Within B3LYP-D4/C-PCM with no outer waters, [Fe(CN)2(H2O)4]+ (solvent: water) (octahedral, doublet, ligand bound by 2 C; ligand, in any protonation state: cyanide) is found to have a bond length from Fe to the ligand's C of 1.919 Å, a shortest bond length from Fe to water of 1.939 Å and a longest bond length from Fe to water of 2.014 Å.